Computed values

Calculations on Mg2BeN2 [R-3m, rhombohedral] (temperature: 300, grain: 20) with Boltzmann equation in PET-MAD, on a structure that the potential relaxed and DFT didn't yield an average lattice thermal conductivity at 300 K for a grain size of 20 nm (BTE, machine-learning potential) of 11.74 W m⁻¹ K⁻¹.
Calculations on Zn2InGe2N5 [C222_1, orthorhombic] (temperature: 300, grain: 20) with Boltzmann equation in PET-MAD, on a structure that the potential relaxed and DFT didn't yield an average lattice thermal conductivity at 300 K for a grain size of 20 nm (BTE, machine-learning potential) of 5.64 W m⁻¹ K⁻¹.
With Boltzmann equation in PET-MAD, on a structure that the potential relaxed and DFT didn't, we obtain for MgF2 [P4_2/mnm, tetragonal] (temperature: 300, grain: 20) an average lattice thermal conductivity at 300 K for a grain size of 20 nm (BTE, machine-learning potential) of 11.98 W m⁻¹ K⁻¹.
With Boltzmann equation in PET-MAD, on a structure that the potential relaxed and DFT didn't, we obtain for MgTiAs2O8 [Cmmm] (temperature: 300, grain: 20) an average lattice thermal conductivity at 300 K for a grain size of 20 nm (BTE, machine-learning potential) of 6.99 W m⁻¹ K⁻¹.
With Boltzmann equation in PET-MAD, on a structure that the potential relaxed and DFT didn't, we obtain for BN [P6_3mc, hexagonal] (temperature: 300, grain: 20) an average lattice thermal conductivity at 300 K for a grain size of 20 nm (BTE, machine-learning potential) of 12.33 W m⁻¹ K⁻¹.
Calculations on ZrSnO4 [Pmma, orthorhombic] (temperature: 300, grain: 20) with Boltzmann equation in PET-MAD, on a structure that the potential relaxed and DFT didn't yield an average lattice thermal conductivity at 300 K for a grain size of 20 nm (BTE, machine-learning potential) of 7.42 W m⁻¹ K⁻¹.
Calculations on LiBO2 [P-4m2, tetragonal] (temperature: 300, grain: 20) with Boltzmann equation in PET-MAD, on a structure that the potential relaxed and DFT didn't yield an average lattice thermal conductivity at 300 K for a grain size of 20 nm (BTE, machine-learning potential) of 31.53 W m⁻¹ K⁻¹.
With Boltzmann equation in PET-OMat, on a structure that the potential relaxed and DFT didn't, we obtain for FeTaO4 [Cmmm, orthorhombic] (temperature: 300, grain: 20) an average lattice thermal conductivity at 300 K for a grain size of 20 nm (BTE, machine-learning potential) of 6.05 W m⁻¹ K⁻¹.
Calculations on MgZnBe3S5 [Imm2] (temperature: 300, grain: 20) with Boltzmann equation in PET-MAD, on a structure that the potential relaxed and DFT didn't yield an average lattice thermal conductivity at 300 K for a grain size of 20 nm (BTE, machine-learning potential) of 6.32 W m⁻¹ K⁻¹.
Calculations on Al2O3 [Cmc2_1, orthorhombic] (temperature: 300, grain: 20) with Boltzmann equation in PET-MAD, on a structure that the potential relaxed and DFT didn't yield an average lattice thermal conductivity at 300 K for a grain size of 20 nm (BTE, machine-learning potential) of 9.17 W m⁻¹ K⁻¹.
Calculations on YScO3 [R-3, rhombohedral] (temperature: 300, grain: 20) with Boltzmann equation in PET-MAD, on a structure that the potential relaxed and DFT didn't yield an average lattice thermal conductivity at 300 K for a grain size of 20 nm (BTE, machine-learning potential) of 3.56 W m⁻¹ K⁻¹.
Calculations on Mg4MnO5 [I4/mmm, tetragonal] (temperature: 300, grain: 20) with Boltzmann equation in PET-OMat, on a structure that the potential relaxed and DFT didn't yield an average lattice thermal conductivity at 300 K for a grain size of 20 nm (BTE, machine-learning potential) of 7.04 W m⁻¹ K⁻¹.
With Boltzmann equation in PET-OMat, on a structure that the potential relaxed and DFT didn't, we obtain for Mg3NiO4 [Pm-3m, cubic] (temperature: 300, grain: 20) an average lattice thermal conductivity at 300 K for a grain size of 20 nm (BTE, machine-learning potential) of 8.54 W m⁻¹ K⁻¹.
Calculations on AuScS2 [R-3m, rhombohedral] (temperature: 300, grain: 20) with Boltzmann equation in PET-MAD, on a structure that the potential relaxed and DFT didn't yield an average lattice thermal conductivity at 300 K for a grain size of 20 nm (BTE, machine-learning potential) of 3.35 W m⁻¹ K⁻¹.
Calculations on MgZnO2 [P-4m2] (temperature: 300, grain: 20) with Boltzmann equation in PET-MAD, on a structure that the potential relaxed and DFT didn't yield an average lattice thermal conductivity at 300 K for a grain size of 20 nm (BTE, machine-learning potential) of 11.13 W m⁻¹ K⁻¹.
With Boltzmann equation in PET-MAD, on a structure that the potential relaxed and DFT didn't, we obtain for LiScSeS [P3m1, trigonal] (temperature: 300, grain: 20) an average lattice thermal conductivity at 300 K for a grain size of 20 nm (BTE, machine-learning potential) of 3.34 W m⁻¹ K⁻¹.